Relaxed structures from a DFT study of Ag on Si's site at the 30° Shockley partial in Si (Fd-3m)

They can include metastable forms and reference structures, such as a clean host or a free molecule. Learned potentials proposed many of the starting structures, and made any amorphous part.

The defect in the perfect supercell (AgSi575, charge -2, net moment 1 μB), relaxed in r2SCAN:
576
Lattice="20.0042 -18.8602 0 20.0042 18.8602 0 0 0 15.3993" pbc="T T T"
Si 22.223 -15.72 0.001
Si 22.226 -13.362 0.003
Si 17.781 -12.574 0
Si 24.447 -12.575 0.004
Si 17.782 -10.217 0.002
Si 24.451 -10.217 0.007
Si 13.336 -9.43 -0.001
Si 20.005 -9.431 0.003
Si 26.67 -9.428 0.006
Si 13.337 -7.073 0
Si 20.003 -7.074 0.003
Si 26.627 -7.069 0.038
Si 8.891 -6.285 -0.001
Si 15.558 -6.287 0.002
Si 22.224 -6.288 0.006
Si 28.831 -6.3 0.025
Si 8.89 -3.927 -0.001
Si 15.559 -3.929 0.002
Si 22.229 -3.93 0.004
Si 11.113 -3.141 0.001
Si 17.783 -3.145 0.003
Si 24.452 -3.146 0.002
Si 4.444 -0.786 -0.001
Si 11.114 -0.784 0.002
Si 17.783 -0.788 0.003
Si 24.452 -0.788 0.001
Si 31.106 -0.79 0.002
Si 6.666 0.001 0.001
Si 13.336 0.003 0.003
Si 20.006 -0.001 0.002
Si 26.675 -0.002 -0.002
Si 6.667 2.358 0.002
Si 13.336 2.361 0.004
Si 20.005 2.357 0.001
Si 8.89 3.145 0.005
Si 15.561 3.143 0.003
Si 22.228 3.143 0
Si 8.892 5.501 0.004
Si 15.559 5.498 0.004
Si 22.226 5.501 -0.001
Si 11.112 6.296 0.008
Si 17.781 6.288 0.002
Si 17.779 8.645 -0.001
Si 11.118 8.651 0.002
Si 13.361 9.386 0.044
Si 20.002 9.43 -0.001
Si 13.347 11.696 -0.001
Si 18.888 -15.721 1.923
Si 18.891 -13.363 1.925
Si 25.563 -13.358 1.929
Si 14.446 -12.574 1.923
Si 21.113 -12.576 1.927
Si 14.447 -10.217 1.924
Si 21.115 -10.218 1.929
Si 27.787 -10.212 1.93
Si 10.002 -9.429 1.923
Si 16.67 -9.431 1.926
Si 23.336 -9.431 1.932
Si 10.004 -7.072 1.922
Si 16.669 -7.073 1.927
Si 23.313 -7.073 1.946
Si 30.006 -7.069 1.921
Si 12.225 -6.286 1.924
Si 18.892 -6.289 1.929
Si 32.247 -6.322 1.885
Si 32.221 -3.957 1.877
Si 5.555 -3.927 1.922
Si 12.225 -3.928 1.925
Si 18.894 -3.932 1.928
Si 25.561 -3.93 1.929
Si 34.441 -3.16 1.902
Si 7.778 -3.142 1.924
Si 14.447 -3.142 1.927
Si 21.116 -3.145 1.928
Si 27.789 -3.147 1.917
Si 1.108 -0.788 1.921
Si 7.779 -0.785 1.926
Si 14.448 -0.785 1.928
Si 21.117 -0.788 1.927
Si 27.784 -0.788 1.925
Si 34.444 -0.8 1.911
Si 3.331 -0.001 1.924
Si 10.002 0.001 1.928
Si 16.672 -0.002 1.927
Si 23.34 -0.002 1.926
Si 30.003 0.012 1.92
Si 36.666 -0.009 1.916
Si 36.67 2.35 1.92
Si 3.333 2.357 1.925
Si 10.002 2.357 1.929
Si 16.671 2.355 1.929
Si 23.339 2.356 1.925
Si 30.001 2.365 1.926
Si 5.556 3.145 1.927
Si 12.225 3.145 1.931
Si 18.893 3.143 1.927
Si 25.562 3.143 1.923
Si 32.228 3.141 1.919
Si 12.226 5.501 1.931
Si 18.892 5.5 1.926
Si 25.561 5.501 1.923
Si 32.228 5.498 1.922
Si 7.781 6.29 1.929
Si 14.461 6.254 1.95
Si 21.115 6.287 1.924
Si 27.783 6.289 1.922
Si 14.459 8.598 1.95
Si 21.115 8.645 1.923
Si 27.784 8.646 1.922
Si 10.006 9.433 1.929
Si 16.668 9.428 1.927
Si 23.337 9.431 1.923
Si 16.679 11.789 1.911
Si 23.34 11.789 1.922
Si 18.9 12.567 1.928
Si 25.561 12.576 1.922
Si 18.882 14.926 1.912
Si 21.105 15.714 1.919
Si 25.524 -6.289 1.951
Si 20.002 -16.506 3.848
Si 22.225 -15.718 3.85
Si 15.557 -13.364 3.848
Si 17.779 -12.576 3.85
Si 11.113 -10.216 3.848
Si 13.335 -9.43 3.849
Si 13.334 -7.072 3.849
Si 8.894 -6.285 3.847
Si 8.891 -3.927 3.849
Si 28.897 -3.934 3.845
Si 35.553 -3.937 3.833
Si 31.126 -3.161 3.817
Si 4.442 -3.142 3.847
Si 4.445 -0.785 3.849
Si 31.115 -0.798 3.835
Si 37.78 -0.792 3.842
Si 26.674 -0.001 3.849
Si 33.338 -0.009 3.838
Si 33.337 2.35 3.843
Si 26.672 2.357 3.849
Si 22.227 3.143 3.849
Si 35.56 3.138 3.845
Si 28.892 3.151 3.848
Si 22.227 5.5 3.848
Si 28.892 5.506 3.849
Si 24.45 6.288 3.847
Si 31.117 6.287 3.846
Si 17.781 8.644 3.849
Si 24.451 8.645 3.846
Si 26.672 9.435 3.845
Si 13.322 11.791 3.839
Si 20.014 11.788 3.849
Si 26.677 11.792 3.843
Si 15.553 12.564 3.834
Si 22.234 12.573 3.85
Si 22.223 14.931 3.843
Si 17.773 15.71 3.84
Si 19.999 18.856 3.846
Si 22.228 -13.36 3.852
Si 24.45 -12.572 3.854
Si 17.78 -10.219 3.852
Si 24.452 -10.214 3.856
Si 20.002 -9.432 3.854
Si 26.676 -9.428 3.857
Si 19.993 -7.074 3.861
Si 26.673 -7.07 3.857
Si 15.556 -6.287 3.851
Si 22.211 -6.288 3.866
Si 28.903 -6.293 3.855
Si 15.558 -3.929 3.852
Si 22.227 -3.93 3.855
Si 11.114 -3.142 3.851
Si 17.782 -3.147 3.852
Si 24.451 -3.144 3.853
Si 11.114 -0.785 3.852
Si 17.783 -0.79 3.851
Si 24.45 -0.786 3.852
Si 6.667 0.002 3.85
Si 13.337 0.001 3.854
Si 20.005 -0.002 3.851
Si 6.669 2.36 3.852
Si 13.337 2.358 3.856
Si 20.005 2.356 3.851
Si 8.892 3.147 3.854
Si 15.566 3.127 3.864
Si 8.893 5.505 3.855
Si 15.567 5.478 3.869
Si 11.117 6.292 3.857
Si 17.783 6.285 3.853
Si 11.115 8.65 3.856
Si 13.341 9.429 3.853
Si 20.005 9.43 3.85
Si 18.89 -15.719 5.773
Si 18.893 -13.361 5.775
Si 25.564 -13.356 5.779
Si 14.445 -12.576 5.772
Si 21.116 -12.574 5.777
Si 14.446 -10.218 5.774
Si 21.117 -10.216 5.779
Si 27.789 -10.21 5.784
Si 10.002 -9.428 5.772
Si 16.668 -9.432 5.776
Si 23.341 -9.43 5.781
Si 10.003 -7.071 5.773
Si 16.661 -7.074 5.778
Si 23.341 -7.071 5.783
Si 30.009 -7.066 5.791
Si 12.224 -6.286 5.775
Si 18.88 -6.288 5.78
Si 25.569 -6.289 5.787
Si 32.238 -6.293 5.775
Si 5.557 -3.927 5.771
Si 12.225 -3.928 5.776
Si 18.892 -3.931 5.778
Si 25.565 -3.93 5.777
Si 32.224 -3.934 5.759
Si 34.449 -3.151 5.763
Si 7.779 -3.14 5.774
Si 14.447 -3.143 5.777
Si 21.114 -3.144 5.778
Si 27.791 -3.149 5.775
Si 1.109 -0.787 5.771
Si 7.781 -0.783 5.775
Si 14.448 -0.786 5.779
Si 21.115 -0.787 5.777
Si 27.785 -0.79 5.773
Si 34.447 -0.793 5.766
Si 3.332 0.001 5.773
Si 10.003 0.004 5.777
Si 16.675 -0.012 5.78
Si 23.337 0 5.775
Si 30.01 -0.007 5.764
Si 36.67 -0.005 5.769
Si 16.677 2.341 5.782
Si 3.335 2.359 5.775
Si 10.004 2.362 5.779
Si 23.337 2.358 5.774
Si 30.004 2.354 5.767
Si 36.672 2.353 5.771
Si 5.557 3.147 5.777
Si 12.227 3.148 5.78
Si 18.895 3.14 5.777
Si 25.56 3.145 5.773
Si 32.227 3.14 5.768
Si 12.226 5.506 5.783
Si 18.895 5.499 5.776
Si 25.56 5.503 5.772
Si 32.227 5.498 5.771
Si 7.783 6.292 5.781
Si 14.451 6.288 5.781
Si 21.118 6.286 5.774
Si 27.779 6.299 5.769
Si 14.443 8.649 5.784
Si 21.119 8.643 5.773
Si 27.781 8.653 5.771
Si 10.009 9.435 5.786
Si 16.669 9.431 5.774
Si 23.341 9.431 5.772
Si 16.665 11.791 5.765
Si 23.356 11.789 5.767
Si 18.893 12.571 5.768
Si 25.573 12.576 5.77
Si 18.889 14.929 5.766
Si 21.112 15.715 5.769
Si 20.004 -16.503 7.698
Si 22.227 -15.716 7.7
Si 15.558 -13.362 7.697
Si 22.23 -13.358 7.702
Si 17.78 -12.575 7.699
Si 24.453 -12.57 7.705
Si 11.113 -10.215 7.697
Si 17.782 -10.217 7.701
Si 24.456 -10.212 7.707
Si 13.335 -9.43 7.699
Si 20.004 -9.431 7.703
Si 26.68 -9.425 7.712
Si 13.334 -7.072 7.701
Si 19.998 -7.074 7.7
Si 26.683 -7.067 7.715
Si 8.893 -6.285 7.7
Si 15.554 -6.287 7.703
Si 22.219 -6.288 7.701
Si 28.914 -6.289 7.734
Si 8.891 -3.927 7.699
Si 15.558 -3.93 7.702
Si 22.228 -3.93 7.701
Si 28.9 -3.93 7.705
Si 35.559 -3.932 7.693
Si 4.445 -3.141 7.696
Si 11.113 -3.141 7.701
Si 17.782 -3.148 7.705
Si 24.451 -3.145 7.701
Si 31.126 -3.149 7.695
Si 4.447 -0.783 7.698
Si 11.114 -0.783 7.702
Si 17.784 -0.792 7.705
Si 24.449 -0.787 7.698
Si 31.115 -0.788 7.692
Si 37.783 -0.789 7.695
Si -0.002 -0.001 7.696
Si 6.669 0.004 7.7
Si 13.336 0.004 7.704
Si 20.005 -0.001 7.702
Si 26.673 -0.001 7.698
Si 33.339 -0.004 7.693
Si 6.671 2.362 7.702
Si 13.336 2.362 7.706
Si 20.006 2.356 7.702
Si 26.672 2.358 7.696
Si 33.338 2.354 7.694
Si 15.563 3.137 7.7
Si 22.228 3.143 7.7
Si 35.561 3.141 7.696
Si 8.893 3.15 7.704
Si 28.889 3.159 7.684
Si 8.895 5.509 7.708
Si 15.562 5.492 7.701
Si 22.228 5.501 7.7
Si 28.89 5.512 7.689
Si 11.118 6.297 7.71
Si 17.783 6.286 7.699
Si 24.45 6.288 7.698
Si 31.116 6.288 7.695
Si 17.782 8.645 7.7
Si 24.451 8.646 7.698
Si 11.118 8.656 7.717
Si 13.343 9.439 7.715
Si 20.007 9.43 7.696
Si 26.672 9.434 7.698
Si 13.329 11.8 7.71
Si 20.029 11.789 7.681
Si 26.676 11.791 7.699
Si 15.561 12.57 7.696
Si 22.244 12.574 7.686
Si 22.228 14.932 7.694
Si 17.778 15.713 7.693
Si 18.891 -15.718 9.623
Si 18.893 -13.36 9.624
Si 25.567 -13.353 9.63
Si 14.447 -12.572 9.622
Si 21.115 -12.573 9.626
Si 14.448 -10.216 9.623
Si 21.118 -10.216 9.627
Si 27.795 -10.204 9.639
Si 10.002 -9.429 9.623
Si 16.67 -9.43 9.626
Si 23.341 -9.429 9.631
Si 30.019 -9.414 9.648
Si 10.003 -7.072 9.625
Si 16.669 -7.073 9.626
Si 23.33 -7.071 9.624
Si 12.224 -6.286 9.626
Si 18.892 -6.289 9.628
Si 25.548 -6.288 9.63
Si 5.556 -3.926 9.623
Si 12.224 -3.928 9.626
Si 18.895 -3.933 9.628
Si 25.563 -3.93 9.625
Si 32.225 -3.93 9.629
Si 7.779 -3.141 9.624
Si 14.447 -3.142 9.627
Si 21.117 -3.145 9.627
Si 27.789 -3.147 9.634
Si 34.45 -3.148 9.621
Si 1.113 -0.784 9.621
Si 7.78 -0.783 9.626
Si 14.448 -0.785 9.628
Si 21.117 -0.787 9.626
Si 27.784 -0.786 9.621
Si 34.449 -0.79 9.62
Si 3.335 0.003 9.623
Si 10.003 0.004 9.627
Si 16.672 -0.001 9.628
Si 23.34 -0.001 9.625
Si 29.995 0.035 9.599
Si 36.671 -0.003 9.62
Si 3.337 2.361 9.625
Si 10.004 2.362 9.63
Si 16.671 2.356 9.628
Si 23.339 2.356 9.624
Si 29.996 2.381 9.604
Si 36.673 2.355 9.621
Si 5.559 3.149 9.627
Si 18.894 3.144 9.626
Si 25.562 3.143 9.623
Si 32.227 3.145 9.618
Si 12.225 3.154 9.632
Si 12.227 5.513 9.638
Si 18.892 5.501 9.626
Si 25.561 5.501 9.623
Si 32.228 5.502 9.62
Si 7.786 6.297 9.634
Si 14.457 6.282 9.622
Si 21.116 6.288 9.624
Si 27.783 6.289 9.621
Si 14.449 8.636 9.639
Si 21.116 8.646 9.623
Si 27.783 8.646 9.622
Si 16.672 9.433 9.622
Si 23.338 9.431 9.622
Si 16.719 11.792 9.599
Si 23.341 11.79 9.621
Si 18.928 12.573 9.6
Si 25.562 12.576 9.623
Si 18.894 14.931 9.618
Si 21.114 15.718 9.619
Si 30.03 -7.056 9.673
Si 32.269 -6.292 9.664
Si 20.005 -16.502 11.548
Si 22.227 -15.715 11.549
Si 15.559 -13.359 11.547
Si 17.782 -12.573 11.549
Si 11.113 -10.216 11.548
Si 13.336 -9.43 11.549
Si 26.672 -7.06 11.547
Si 8.891 -6.285 11.549
Si 8.89 -3.927 11.549
Si 35.559 -3.935 11.547
Si 4.443 -3.141 11.547
Si 31.108 -3.079 11.526
Si 4.445 -0.784 11.549
Si 24.452 -0.788 11.55
Si 37.786 -0.786 11.546
Si 31.098 -0.745 11.512
Si -0.002 0 11.545
Si 26.675 -0.001 11.549
Si 33.337 0.001 11.544
Si 26.672 2.356 11.547
Si 33.34 2.356 11.543
Si 22.228 3.143 11.549
Si 28.894 3.146 11.544
Si 35.562 3.145 11.546
Si 22.227 5.501 11.549
Si 28.893 5.503 11.546
Si 24.45 6.288 11.548
Si 31.117 6.286 11.546
Si 17.78 8.646 11.55
Si 24.449 8.646 11.547
Si 20.003 9.431 11.547
Si 26.672 9.432 11.547
Si 20.007 11.789 11.545
Si 26.673 11.79 11.547
Si 15.61 12.565 11.505
Si 22.228 12.573 11.546
Si 22.224 14.932 11.546
Si 17.773 15.715 11.542
Si 22.23 -13.357 11.551
Si 24.451 -12.57 11.554
Si 17.783 -10.216 11.55
Si 24.459 -10.211 11.556
Si 20.006 -9.431 11.553
Si 26.68 -9.421 11.565
Si 13.336 -7.073 11.55
Si 20.004 -7.073 11.553
Si 15.558 -6.287 11.551
Si 22.225 -6.288 11.554
Si 28.895 -6.295 11.603
Si 15.559 -3.929 11.552
Si 22.23 -3.93 11.552
Si 28.907 -3.933 11.553
Si 11.113 -3.141 11.551
Si 17.783 -3.145 11.552
Si 24.453 -3.146 11.552
Si 11.114 -0.783 11.552
Si 17.783 -0.788 11.552
Si 6.668 0.004 11.55
Si 13.336 0.004 11.553
Si 20.006 -0.001 11.551
Si 6.671 2.362 11.552
Si 13.336 2.361 11.554
Si 20.005 2.357 11.551
Si 15.561 3.143 11.553
Si 8.894 3.154 11.554
Si 8.899 5.513 11.56
Si 15.559 5.499 11.553
Si 11.12 6.321 11.563
Si 17.781 6.289 11.55
Si 11.128 8.685 11.582
Si 13.36 9.469 11.552
Si 13.429 11.808 11.551
Si 32.199 -3.875 13.4
Si 18.896 -15.709 13.473
Si 18.898 -13.354 13.474
Si 25.555 -13.37 13.479
Si 14.447 -12.575 13.472
Si 21.119 -12.57 13.476
Si 14.448 -10.217 13.474
Si 21.121 -10.213 13.478
Si 27.788 -10.23 13.486
Si 10.002 -9.429 13.473
Si 16.67 -9.431 13.475
Si 23.343 -9.427 13.48
Si 29.985 -9.396 13.498
Si 10.002 -7.072 13.473
Si 16.67 -7.073 13.476
Si 23.34 -7.069 13.479
Si 29.944 -7.062 13.55
Si 12.225 -6.286 13.475
Si 18.892 -6.288 13.477
Si 25.562 -6.289 13.482
Ag 32.213 -6.277 13.473
Si 5.555 -3.927 13.472
Si 12.225 -3.928 13.475
Si 18.894 -3.931 13.477
Si 25.566 -3.93 13.477
Si 7.778 -3.141 13.474
Si 14.448 -3.142 13.476
Si 21.117 -3.145 13.477
Si 27.79 -3.147 13.475
Si 34.413 -3.134 13.451
Si 1.106 -0.791 13.471
Si 7.78 -0.783 13.475
Si 14.448 -0.785 13.477
Si 21.117 -0.787 13.476
Si 27.786 -0.789 13.473
Si 34.465 -0.785 13.463
Si 3.328 -0.004 13.473
Si 10.002 0.004 13.476
Si 16.672 -0.002 13.477
Si 23.341 -0.001 13.475
Si 30.008 0.001 13.467
Si 36.677 0.014 13.467
Si 3.329 2.351 13.475
Si 10.003 2.362 13.478
Si 16.671 2.355 13.477
Si 23.339 2.357 13.474
Si 30.003 2.356 13.47
Si 36.682 2.366 13.47
Si 5.549 3.137 13.477
Si 18.894 3.143 13.476
Si 25.562 3.143 13.473
Si 32.228 3.14 13.469
Si 12.226 3.152 13.479
Si 12.226 5.51 13.481
Si 18.892 5.501 13.475
Si 25.561 5.501 13.472
Si 32.228 5.498 13.471
Si 7.766 6.279 13.482
Si 14.452 6.293 13.477
Si 21.115 6.288 13.474
Si 27.783 6.289 13.471
Si 14.443 8.648 13.481
Si 21.115 8.646 13.473
Si 27.783 8.646 13.472
Si 16.667 9.432 13.474
Si 23.338 9.431 13.472
Si 16.665 11.79 13.468
Si 23.34 11.789 13.472
Si 18.887 12.567 13.472
Si 25.561 12.575 13.472
Si 18.884 14.926 13.467
Si 21.106 15.712 13.47
Si 31.125 -3.142 15.347
Si 20.001 -16.508 15.397
Si 15.558 -13.362 15.398
Si 11.114 -10.217 15.397
Si 35.53 -3.956 15.368
Si 28.902 -3.94 15.397
Si 4.441 -3.143 15.397
Si 37.777 -0.798 15.39
Si 33.334 -0.009 15.385
Si 33.338 2.348 15.393
Si 26.672 2.356 15.398
Si 28.894 3.146 15.395
Si 35.56 3.141 15.395
Si 28.893 5.502 15.396
Si 24.449 6.287 15.397
Si 31.117 6.286 15.396
Si 24.449 8.645 15.397
Si 26.672 9.432 15.397
Si 20.005 11.789 15.396
Si 26.673 11.79 15.397
Si 15.53 12.538 15.397
Si 22.227 12.573 15.396
Si 22.223 14.93 15.395
Si 17.751 15.7 15.386
Si 19.995 18.853 15.396
